Calculated properties

When the (010) surface of TaNi4Ga (C2/m) (7.8 Å film) is calculated with HSE06, the density of states N(E) averaged over approximately EF ± 0.2 eV is 0.450 states/eV per atom.
When a silver substitutional on gold (AgAu) (site 2 of 5) in Au-Zn-In compound Au₁₄ZnIn (P4/mmm, tetragonal) (1 in every 28 substituted) is calculated with HSE06 (remark: doubtful: it includes the strain energy of another functional's geometry), the substitution energy E_sub is -0.2 eV.
We ran PBEsol on Ti₂CO (P4/mmm, tetragonal) and found that its polycrystalline transverse sound velocity is 5.709 km/s and its Debye temperature (elastic) is 884.1 K.
When the (11-20) facet of Co-Pt-Pd compound Co₃PtPd (R3m, rhombohedral) (6.6 Å thick film) is calculated with r2SCAN, the WF is 4.6 eV.
We ran PBEsol on MgPt2Ga (P4/mmm) and found that its density of states N(E) averaged over approximately EF ± 0.4 eV is 0.246 states/eV per atom.
When a neutral zinc-on-gallium antisite defect (ZnGa) in AgZnGaSe₃ (silver zinc gallium selenide) (Cm, monoclinic) (36-atom supercell, referenced to the pure elements) is calculated with r2SCAN, the defect formation enthalpy ΔHf is 0.4 eV.
When CuNi₃V₄O₁₄ (copper nickel vanadium oxide) (P1, triclinic) is calculated with r2SCAN, the polycrystalline transverse sound velocity is 2.970 km/s and the Debye temperature (elastic) is 421.4 K.
When Ir₂O₂F₃ (C2/c, monoclinic) is calculated with r2SCAN, the unit-cell parameter a is 12.51 Å, the lattice constant b is 4.668 Å, the lattice parameter c is 5.499 Å, the volumetric mass density is 9.921 g cm⁻³, the mean distance to the closest neighbouring atom is 1.981 Å and the lattice angle β of the conventional cell is 99.36 deg.